Simulation summary

Crystal  Space group  Theory  Lightness (L*)  Redness (a*)  b* value  Chroma C*
SmPtAl  Pnma  DFT-r2SCAN  77  2  2  3
NbNiTeSe  Pmna  r2SCAN+rVV10  71  -1  2  3
Ag₃Bi  P6₃/mmc  DFT-r2SCAN  84  2  3  4
Ta4SnC2As  P-6m2  DFT-r2SCAN  77  1  2  2
Sc₃ZrC₂S₂  P3m1  DFT-r2SCAN  69  -2  1  2
Zr₆PdAl₂  P-62m  DFT-r2SCAN  80  0.00  -1  1
Zr₃Sn  Cmcm  DFT-r2SCAN  78  0.00  3  3
Au₅In  Cmmm  DFT-r2SCAN  86  2  11  11